Relaxed structures from a DFT study of the aqueous cleavage of the Si-N bond of Si(NH2)2(OH)-NH2 (a cluster model of silicon nitride) by H3PO4; 3 further explicit waters

They can include metastable forms and fragments. Learned potentials proposed many of the starting structures.

A reactant or product on its own (7 H, 2 N, 5 O, 1 P and 1 Si atoms, singlet), relaxed in B3LYP-D4 in a continuum of water:
16
pbc="F F F"
N -0.248 1.693 0.009
Si 0.931 0.437 0.135
N 1.733 0.084 -1.3
O 1.827 0.837 1.442
O 0.078 -0.964 0.489
P -1.437 -1.373 0.624
O -1.729 -2.21 1.798
O -1.789 -2.193 -0.689
O -2.232 -0.02 0.564
H -0.381 2.107 -0.916
H -0.221 2.439 0.707
H 1.794 -0.864 -1.665
H 2.415 0.71 -1.722
H 2.551 0.254 1.72
H -1.667 -1.715 -1.529
H -1.625 0.777 0.331

A reactant or product on its own (7 H, 2 N, 5 O, 1 P and 1 Si atoms, singlet), relaxed in B3LYP-D4 in a continuum of water:
16
pbc="F F F"
N -0.844 -1.643 -0.333
Si 0.545 -0.619 -0.956
N 1.611 -0.621 0.554
O 1.274 -1.175 -2.186
O -0.103 0.877 -0.953
P -1.127 1.687 0.029
O -1.927 0.66 0.771
O -1.787 2.738 -0.788
O -0.123 2.331 1.11
H -1.457 -1.024 0.253
H -0.568 -2.463 0.225
H 2.041 -1.54 0.73
H 2.392 0.044 0.453
H -1.424 -1.999 -1.106
H 1.122 -0.351 1.421
H 0.374 3.098 0.777
